First-principles data

crystal & symmetry & system & theory & remark & result \\
\hline
orthorhombic Ga₃AlP₄ & Pmm2 & - & r2SCAN meta-GGA & - & mean atomic volume 20 Å³/atom \\
4H-SiC & P63mc & -1% biaxial strain in the (10-10) plane & PET-MAD-S 1.6 (machine-learned potential) & - & strain-induced change in total energy 3.451 meV per atom; average in-plane stress (tensile positive) -5.317 GPa \\
orthorhombic CuAg & Pmmn & - & DFT (PBEsol) & - & bulk modulus 136 GPa \\
orthorhombic MgRuGa & Cmcm & - & r2SCAN meta-GGA & - & theoretical energy band gap 0.0 eV \\
orthorhombic OsP₄ (osmium tetraphosphide) & C222₁ & - & HSE06 hybrid DFT & - & formation energy from the elements -0.5 eV/atom \\
tetragonal Nb₃Mo₂Rh & P4/mmm & - & DFT (PBEsol) & - & elastic stiffness c33 401.1 GPa; elastic stiffness c44 50.33 GPa; direction-averaged ω_p 4.412 eV; ab-plane unscreened plasma frequency 4.693 eV; ħω_p,c 3.789 eV; mean ρ_0 × λ over crystal directions 12.87 10⁻¹⁶ Ω m² \\
rhombohedral CuGePTe & R3m & - & DFT (PBEsol) & without LO-TO splitting & maximum zone-center phonon frequency (no LO-TO splitting) 350 cm⁻¹ \\
trigonal ZrTiSnS₆ & P3m1 & - & r²SCAN+rVV10 & doubtful & effective mass of electrons 0.96 m0 \\